First-principles data

Within r²SCAN, zirconium-site calcium in orthorhombic lead zirconate (remark: this charge state isn't settled) is found to have a nearest-neighbour Ca–O distance, charge state 0 of 2.25 angstrom, a magnitude of the Ca displacement from its lattice site for defect charge 0 of 0.11 angstrom, a nearest-neighbour Ca–O distance, charge state -2 of 2.23 angstrom and a magnitude of the Ca displacement from its lattice site for defect charge -2 of 0.07 angstrom. Gallium-site calcium in monoclinic gallium oxide (4i site, CN = 6 (O), mean d = 2.00 Å) was studied in DD-RSH-CAM, where its nearest-neighbour Ca–O distance, charge state +1 equals 2.10 angstrom, its magnitude of the Ca displacement from its lattice site for defect charge +1 equals 0.14 angstrom, its nearest-neighbour Ca–O distance, charge state 0 equals 2.18 angstrom, its magnitude of the Ca displacement from its lattice site for defect charge 0 equals 0.09 angstrom, its nearest-neighbour Ca–O distance, charge state -1 equals 2.15 angstrom and its magnitude of the Ca displacement from its lattice site for defect charge -1 equals 0.08 angstrom. Ca on Si's site in Si2ON2 [Cmc21] was studied in DD-RSH-CAM (remark: this charge state isn't settled), where its nearest-neighbour Ca–O distance, charge state +4 equals 2.25 angstrom, its magnitude of the Ca displacement from its lattice site for defect charge +4 equals 2.92 angstrom, its nearest-neighbour Ca–O distance, charge state +2 equals 2.08 angstrom, its magnitude of the Ca displacement from its lattice site for defect charge +2 equals 3.03 angstrom, its nearest-neighbour Ca–O distance, charge state 0 equals 2.06 angstrom and its magnitude of the Ca displacement from its lattice site for defect charge 0 equals 1.99 angstrom. Within HSE, Ca on Zn's site in wurtzite ZnO [P63mc] is found to have a nearest-neighbour Ca–O distance, charge state 0 of 2.16 angstrom and a magnitude of the Ca displacement from its lattice site for defect charge 0 of 0.02 angstrom.